1. In3GaS4Te2 [Cm]: SOGGA volume 28 Å3/atom
2. ordered In0.5Al0.5Sb [P3m1], (0001) plane strained biaxially by -1.5%: r2SCAN out-of-plane strain normal to (0001) 0.718 %
3. CdWS4 [I41/a]: r2SCAN+SOC volume 27 Å3/atom
4. AuCuBa2 [R3m], constrained to the Ba2CuZn lattice: PBEsol phonon resistivity ρph perpendicular to c at T = 300 K 27.08 μΩ-cm, c-axis resistivity due to electron-phonon scattering at 300 K 31.42 μΩ-cm, electron-phonon coupling constant λ 0.186, electron mean free path (EMFP) at 300 K 13.00 nm
5. SnGe2C [R3m]: HSEsol (remark: without LO-TO splitting) ω_max(Γ) 632 cm^-1
6. ordered SnS0.75Te0.25 [C2/m]: r2SCAN theoretical electronic band gap 0.0 eV
7. Al3In2N4Sb [R3m]: SevenNet-l3i5 (machine-learned potential) (remark: doubtful: it relaxed to a cell whose proportions differ from the given one's by over 8%) elastic stiffness coefficient c44 26.60 GPa, νH 0.327, aggregate compressional wave velocity VP 5.258 km/s, shear sound speed (polycrystalline) 2.664 km/s, Debye temperature from elastic constants 357.5 K
8. CuZrSiP [P4/nmm]: PBEsol volume 15 Å3/atom
9. CuCdAlS3 [Cm]: MACE-MPA-0 (machine-learned potential) bulk modulus 63 GPa
10. ZrRhCo4 [F-43m]: HSE06 formation energy -0.3 eV atom⁻¹
11. TaPd2 [Immm], -2.25% biaxial strain in the (100) plane: PBEsol density of states N(E) averaged over approximately EF ± 0.2 eV 0.569 states/eV per atom, mean carrier speed at the Fermi energy 4.933 10⁵ m/s, energy difference ΔE with respect to the unstrained lattice 15.81 meV per atom, mean biaxial stress (tension positive) -6.949 GPa
12. SnHfSe2Te2 [C2/m], +2% equibiaxial strain in (100), other strain components zero: rVV10 mean NN distance 2.858 Å, minimum first-shell coordination distance d_min of Sn 2.956 Å, first-shell Sn bond distance (max.) 3.054 Å
13. Cs3TaO2S2 [Imm2], at 0.5 GPa: r2SCAN lowest zone-center optical phonon frequency (negative if imaginary) -72.25 cm^-1, one-third of the trace of the high-frequency dielectric tensor 2.997, polarization-averaged long-wavelength refractive index 1.731
14. CuAu3 [I4/mmm], (100) plane strained biaxially by +2.4%: r2SCAN (remark: without LO-TO splitting) ω_max(Γ) 151 cm^-1
15. Hf2SSeTe2 [Imm2]: HSE06 density of states N(E) averaged over approximately EF ± 0.2 eV 0.069 states/eV per atom
16. Al2In3NSb4 [R3m]: HSE06 theoretical electronic band gap 0.0 eV